HSE06 on r²SCAN geometries predicts that the recoil ejection of HfF from the surface of bare a-HfO2 modified by 2:1 F-for-O replacement (10.0/nm²) (kick along the outward surface normal applied to HfF as a unit, bridging ligands included, 5 Hf-O, 2 Hf-F and 1 F-Hf surface bonds, Hf 3.97 Å beneath the topmost atom, 1.19 nm² supercell, T = 0 K) (remark: not checked against measurements; a learned potential made the glass) has a single-point removal energy of neutral HfF with no geometry optimization of 20.78 eV.

r²SCAN+rVV10 gives a bilayer of GaSe-type Ga2SeTe (Se-Ga-Ga-Te from the bottom) in AbbA CbbC stacking (atomic planes listed from the bottom, A/B/C for anions and a/b/c for cations) (remark: not checked against measurements) an energy relative to AbbA BaaB stacking of 1.21 meV per unit cell, an electrostatic potential jump from the vacuum below to the vacuum above of 669.3 mV and an electron transfer from the bottom layer to the top layer of 1.54 ×10¹² cm⁻².

DD-r²SCAN predicts that the Ca_{Al}-La_{Al} complex in alpha-Al2O3 (lowest-energy configuration for each charge state) (remark: not checked against measurements) has a P_min (q = -1, E_F at VBM), lowest principal value of the elastic dipole tensor P_ij (P > 0 for expansion) of 26.5 eV, an intermediate principal component of the defect elastic dipole in charge state -1, Fermi energy at the valence-band maximum, positive for a defect that expands the host of 62.1 eV and a P_1 in the -1 charge state for E_F = E_v (elastic dipole principal values ordered P_1 ≥ P_2 ≥ P_3, positive for dilatation of the crystal) of 65.7 eV.

r²SCAN with a full core hole gives an O atom (neighbours Ga at 1.81 Å (which has 4 O), Zn at 1.96 Å (4 O), In at 2.11 Å (6 O)) in amorphous oxide with a metal composition of In:Ga:Zn = 4:1:1 (defect-free quenched model 7 in its rearranged, lower-energy state, convolved with a 1 eV broadening function, energy axis calibrated on the observed ZnO peak) (remark: not checked against measurements; a learned potential made the glass) a cross section at the 1st of 2 maxima in the O K-edge NEXAFS spectrum of 0.88 Mb and a σ_abs at O K-edge peak 2 of 2 of 0.98 Mb.

HSE06+rVV10 on r²SCAN+rVV10 geometries gives one Na adatom on free-standing monolayer 1H-MoS2 with two S vacancies, one per face at the closest possible separation, under 6% biaxial tensile strain (remark: the same calculation in r2SCAN+rVV10 missed its lab check; the highest hop lies on one face, not in the crossing) a transition-state energy for penetration relative to the free atom of -2.88 eV and an energy at the through-sheet saddle point with respect to an adatom on the defect-free sheet of -0.32 eV.

DFT-r2SCAN gives an In atom (bonded to 5 O; 3.84 Å from the defect) at an O vacancy holding one H (charge +1; as H on metal; the missing O was bonded to 1 In, 2 Ga and 1 Zn; nearest metals Ga at 1.8 Å, In at 2.0 Å, Ga at 2.6 Å, Zn at 3.1 Å and Ga at 3.2 Å) in amorphous oxide with a metal composition of In:Ga:Zn = 3:2:1 (remark: not checked against measurements; a learned potential made the glass; without the cell's charged background, about 0.2 eV higher per unit of positive charge; with the core hole its sign may differ) an In 1s XPS binding energy shift (initial-state approximation) referenced to the mean of all In sites in the defect-free film of 0.59 eV and an In 1s BE shift (initial state only, same atom, defective minus pristine) of -0.24 eV.

PBE0-D3(BJ)/SMD//B3LYP-D4 predicts that the aqueous cleavage of the Si-N bond of Si(SiH3)3-NHSiH3 (a cluster model of silicon-rich nitride) by HF (3 further explicit waters, etchant at 1 mol/L, associative path) (remark: this method missed its lab check; no saddle was found, so a constrained structure stands in for it) has a free energy of the second transition state (Si–N bond breaking) relative to the isolated reactants at 25 °C of 16.7 kJ mol⁻¹.

r²SCAN+rVV10 gives the band of the bend of OH bonded to two Zn (the highest in wavenumber of 3 such; one mode per cell) at the reacting site before the step O-MoO2Cl* + H2O → O-MoO2(OH)* + HCl (earlier: MoO2Cl2 binds at O-H and loses Cl as HCl) on amorphous InGaZnO4 with 6.9 OH per nm² (1.2 nm² cell) (remark: such values missed their lab check in r2SCAN+rVV10; one small patch, and a learned potential made the glass) an ω_harm of 863 cm^-1 and a harmonic frequency ω of the deuterated analog (D for H) of 631 cm^-1.